Computed values

crystal  theory  shortest C–Ir bond length between adsorbate and surface [angstrom]  longest C-H bond length in the adsorbate [angstrom]  C–C bond length in the adsorbate [angstrom]
CH2CHCH2/Ir(111)  rev-vdW-DF2  2.15  1.11  1.44